Compound; Symmetry; Functional; Remark; Heat of formation [eV atom⁻¹]
TiNbGe; P4/nmm; WC; doubtful: it includes the strain energy of another functional's geometry; -0.54
CsVP2S7; C2; PET-OMat-S (machine-learned potential); -; -0.63
MnBeTe2; Cm; revTPSS; "not the ground state; doubtful: it includes the strain energy of another functional's geometry"; -0.17
BaY4In5; P4/mmm; r2SCAN+SOC; doubtful: it includes the strain energy of another functional's geometry; -0.61
Zr3Ti3CoS2; P-62m; MACE-MPA-0 (machine-learned potential); -; -0.82
In2Al2GaP3S3; Pmm2; PET-MAD-S 1.6 (machine-learned potential); -; -0.72
K2NaPb2Cl8; P-1; DFT (r2SCAN); -; -1.60
FePt2Ga; I4/mmm; MACE-MPA-0 (machine-learned potential); -; -0.41
MnCu4S5; I-4; BEEF-vdW; doubtful: it includes the strain energy of another functional's geometry; -0.33
CsRbH2Cl4; I422; PET-MAD-S 1.6 (machine-learned potential); -; -1.45
Rb2PdF3Cl; Amm2; PET-MAD-S 1.6 (machine-learned potential); -; -2.21
Ti4MoBi; C2/m; PET-MAD-S 1.6 (machine-learned potential); -; -0.12
ScW5; C2/m; PET-OMat-S (machine-learned potential); -; 0.10
Lu3Sb3TeO12; P1; r2SCAN+D3(BJ); -; -2.39
BaSrBiAt; R3m; hybrid DFT (HSE06); -; -1.52
Hf3MnIr2; P4/mmm; hybrid DFT (HSE06); doubtful: it includes the strain energy of another functional's geometry; -0.59